Calculations on a Zn atom (bonded to 3 O; to 4 O without the defect; 3.23 Å from the defect) at an O vacancy holding one H (charge -1; as H on metal; the missing O was bonded to 2 In and 1 Ga; nearest metals In at 1.4 Å, In at 2.1 Å, Ga at 2.7 Å, Ga at 3.2 Å and Zn at 3.2 Å) in amorphous InGaZnO4 of low density (5.53 g/cm³) with LAK on r²SCAN geometries (remark: such values missed their lab check; a learned potential made the glass; it may ionize in a larger cell; metals trap two of the electrons, and in HSE06 such forms are almost never as stable as charge +1) yield a ⁶⁷Zn NQCC (C_Q) of 50.7 MHz.